* a-InGaZnO (In:Ga:Zn = 4:1:1), Ga atom (bonded to 4 O; 3.91 Å from the defect) at an O vacancy (charge +2; the missing O was bonded to 4 In; nearest metals In at 2.2 Å, In at 2.5 Å, In at 2.5 Å, In at 2.6 Å and In at 3.1 Å): LAK on r²SCAN geometries (remark: such values missed their lab check; a learned potential made the glass) C_Q (e²qQ/h) of ⁷¹Ga -8.5 MHz
* oxygen vacancy with incorporated nitrogen near the interface between amorphous Al₂O₃ and the amorphous In₃GaZn₂O₈ beneath it, 0.4 angstroms inside the Al₂O₃ (amorphous) from interface 2: HISS (remark: one site in one model; a nearby site is lower; a lower state of another sort isn't counted; includes a wider rearrangement of the stack; a lower structure may be missing; an unsure charge correction; not checked against measurements) binding energy of N relative to a free N atom (positive if bound), Fermi level at the VBM of amorphous In₃GaZn₂O₈ 8.19 eV
* amorphous Ga-Zn-O with Ga:Zn = 2:1, O atom (neighbours Ga at 1.83 Å (which has 4 O), Ga at 1.86 Å (4 O), Ga at 1.89 Å (4 O)), pristine, quenched model 2, 1 eV broadening, energies calibrated against the measured ZnO peak: r²SCAN with half a core hole (remark: not checked against measurements; a learned potential made the glass) maximum cross section σ_max of the sole O K-edge absorption peak 1.53 Mb
* 2H-MoS2 [P63/mmc], N on S's site next to Re on Mo's site, 2H polytype, at the measured lattice, charge 0, atom: N with 1 Re at 2.02 Å and 2 Mo at 2.03 Å, part of the defect: r2SCAN QTAIM atomic charge of N in the ground state -1.08 e
* single Na adatom on Si(100)-(2×1):H (1 H per Si dimer atom): transition-state theory on r²SCAN+rVV10 (remark: this method missed its lab check on barriers; may depend on the cell and k-mesh) jump rate per path in the next-easiest direction after the easiest at 25 °C 280000 s⁻¹, jump rate per path in the next-easiest direction after the easiest at 100 °C 5e+06 s⁻¹, jump rate per path in the next-easiest direction after the easiest at 250 °C 1.4e+08 s⁻¹, jump rate per path in the next-easiest direction after the easiest at 400 °C 8.6e+08 s⁻¹
* amorphous SiO₂ surface with OH at an areal density of 4.1 nm⁻², Sn atom (in Br2Sn; bonded to 2 Br, and to 2 O of the surface) of the adsorbed product of the step O-H* + O-SnBr3* → (O)2SnBr2* + HBr (earlier: SnBr4 binds at O-H and loses Br as HBr), surface coverage 0.69 nm⁻²: r²SCAN ΔSCF on r²SCAN+rVV10 geometries (remark: its lab check passed, but had no case like this; one small patch, and a learned potential made the glass; the surface is metastable, as it has a lower form; its calibration, in a metal, may not carry over; the product may have lower forms) E_B(Sn 3d5/2) (adsorbate-free surface E_vac = 0, calibrated to one experimental line) 494.31 eV
* first intermediate in the aqueous cleavage of the Si-O bond of Si(NH2)2(OH)-OSiH3 (a cluster model of silicon oxynitride) by H3PO4 with H3O⁺, 3 further explicit waters, etchant at 1 mol/L, its parts already together, associative path; at this point: adduct: B3LYP-D4/C-PCM length of the Si–O bond to the leaving group 1.648 Å
* cation-codoped polar orthorhombic Hf₀.₅Zr₀.₅O₂ containing Ba (3.12% of cation sites) and W (3.12% of cation sites), zero stress, one Hf₁₅Zr₁₅BaWO₆₄ special quasirandom structure (SQS): HSE06 mean static dielectric constant at fixed strain 26.0, ε_11^S (static, a = long axis) 21.3, strain-clamped static dielectric constant ε_bb 28.6, static dielectric constant parallel to the polarization axis c at constant strain 28.0